Computed values

| Formula | Symmetry | Theory | Formation energy [eV/atom] |
|---|---|---|---|
| CaLa5Al3 | P63/mcm | r²SCAN | -0.3 |
| MgFeIn4 | Pmma | r²SCAN | 0.1 |
| PrMgPt | P-62m | r²SCAN | -0.9 |
| C2H5ClN6PbS | P21/c | r²SCAN+rVV10 | -0.1 |
| Ti4NbIr5 | P4/mmm | r²SCAN | -0.9 |
| AuCrGeS3 | Cmcm | r²SCAN | -0.5 |
| Sr2AuZn4Sn3 | P-4m2 | r²SCAN | -0.4 |
| Ca2YZn6 | P6/mmm | r²SCAN | -0.3 |
| Zn5Ga2 | Ibam | r²SCAN | 0.1 |
| LaNiAl | Pnma | r²SCAN | -0.5 |
| Ti5InAl4 | P4/mmm | r²SCAN | -0.4 |
| type-I clathrate Ba4Cu3Si20 | - | r²SCAN | -0.2 |
| InGeF7 | P21 | r²SCAN | -2.7 |
| YRu2Al10 | Cmcm | r²SCAN | -0.6 |
| La5PdSn2 | Pbam | r²SCAN | -0.8 |
| CeYN2 | R-3m | r²SCAN | -1.8 |
| ZnMnS2 | P3m1 | r²SCAN | -1.0 |
| CrON | C2/m | r²SCAN | -1.1 |
| CoGe13Si17P | Pm | r²SCAN | 0.0 |
| LaGa4 | I4/mmm | r²SCAN | -0.6 |
| La5ZnAl4 | P4/mmm | r²SCAN | -0.4 |
| Ba3Ca4 | I4/mmm | r²SCAN | 0.0 |
| Rb3LaPm2O6 | C2/m | r²SCAN | -2.8 |
| Tl2PbCuCl6 | I4mm | r²SCAN+rVV10 | -1.1 |